{"compound": "Au6Ag5In", "space_group": "Immm", "system": "(001) surface, 12.2 Å film", "method": "DFT-HSE06", "calculated energy band gap [eV]": 0.0}